Mg3HgO4 (Cmmm), Mg vacancy, site 4f at 0.25 0.25 0.5, in equilibrium with the phases into which the crystal would decompose; r2SCAN with HSE06 band edges (remark: further charges may be stable); ΔE$_{f}$(q = -1) with the Fermi energy at the VBM 1.73 eV; ΔE$_{f}$(q = -2) with the Fermi energy at the VBM 2.39 eV